First-principles data

- SrBr2·6H2O (space group P321): r²SCAN+rVV10 shifted to the HSE06 gap zero-frequency electronic refractive index 1.59, ion-clamped dielectric constant 2.54, refractive index at 589 nm 1.61, birefringence in the long-wavelength limit 0.053, refractive-index anisotropy at 589 nm 0.054, Abbe value 47 [expt.: refractive index 1.557 (single crystal, at 589 nm, in the basal plane)]
- CoRh2Zn (space group Fm-3m): DFT (r2SCAN) Co atomic magnetic moment μ(Co) 2.44 Bohr magnetons, Rh atomic magnetic moment μ(Rh) 0.76 Bohr magnetons
- Tl2ZnSiTe4 (space group I-42m): r²SCAN+rVV10 electron effective mass m* 0.49 m_0
- Ta2IrSe6 (space group C2/m): r²SCAN+rVV10 single-crystal elastic constant C44 36.2 GPa, single-crystal elastic constant C55 33.4 GPa, single-crystal elastic constant C66 25.0 GPa, single-crystal elastic constant C15 11.8 GPa, single-crystal elastic constant C25 8.6 GPa, single-crystal elastic constant C35 29.4 GPa